Calculated properties

formula  system  theory  remark  nuclear quadrupole coupling constant C_Q of ¹⁷O [MHz]  electric-field-gradient (EFG) asymmetry η
amorphous InGaZnO4 (a-InGaZnO4)  O atom (neighbours Zn at 2.00 Å (which has 4 O), In at 2.10 Å (5 O), Ga at 2.16 Å (5 O), In at 2.19 Å (5 O); 2.13 Å from the defect) at an O vacancy holding one H (charge +1; as H on metal; the missing O was bonded to 1 In, 2 Ga and 1 Zn; nearest metals Ga at 1.8 Å, Zn at 2.1 Å, In at 2.3 Å, Ga at 2.3 Å and Ga at 3.4 Å)  HSE06 on r2SCAN geometries  such values missed their lab check; a learned potential made the glass  -2.19  0.85